First-principles data

## Ba₆O₂PbSc (space group #225)
DFT-HSE06 results
remark: doubtful: it includes the strain energy of another functional's geometry
E_mix (ref. Ba₃ScO and Ba₃PbO, both Pm-3m): 67.17 meV/atom